First-principles data

Formula	Symmetry	Theory	Density of states within about 0.2 eV of the Fermi energy [states/eV per atom]
AgPt$_2$Zn	#123	r²SCAN+D3(BJ)-ATM	0.304